Formula; System; Functional; Remark; Reverse H/D kinetic isotope effect at 125 °C; Reverse H/D kinetic isotope effect at 400 °C
oxygen vacancy near the a-Al2O3/a-InGa3Zn2O8 interface; 5.1 Å into the amorphous Al2O3 from interface 2, total charge 0, reaction: the O vacancy + H2 → 2 H on its cations; r2SCAN + harmonic transition-state theory; "one path at one site in one model; only H's modes are counted; no tunnelling; not checked against measurements"; 2.2; 1.8
an O vacancy near the interface of amorphous Al2O3 on amorphous InGaZn4O7; 0.2 Å into the amorphous InGaZn4O7 from interface 2, total charge +1, reaction: H in the O vacancy → the vacancy + H on a nearby anion; r2SCAN + harmonic transition-state theory; "one path at one site in one model; may include a change elsewhere in the stack; the end differs between HSE06 and r2SCAN; only H's modes are counted; no tunnelling; not checked against measurements"; 6.3; 3.0